Simulation summary

crystal, space group, system, theory, remark, defect formation enthalpy ΔHf [eV]
KYIn2Cl6, R3, "neutral In vacancy (site 2 of 2), 30-atom cell, from the pure elements", HSE06, doubtful: it includes the strain energy of another functional's geometry, 1.15
ScV₂Ga₄, I4/mmm, "neutral vanadium on the Sc site, supercell size: 28 atoms, reference: pure elements", PBEsol, -, 1.93
Ca2Pt4ZnSi3, P-4m2, "neutral Pt vacancy (site 2 of 3), 40-atom cell, from the pure elements", r2SCAN, -, 1.74
Na₂TlSbI₆, R3, "neutral V_I defect (site 2 of 2), supercell size: 30 atoms, reference: pure elements", PET-OMat-S (machine-learned potential), -, 1.73